{"compound": "BCoFe(110) surface", "space_group": "Fmmm, No. 69", "system": "slab thickness = 5.3 Å", "method": "DFT (PBEsol)", "net magnetic moment [μB per atom]": 1.0}
{"compound": "Hf₂NiPtSn₂", "space_group": "R3m, No. 160", "method": "PW91", "mean electron effective mass [electron masses]": 0.79}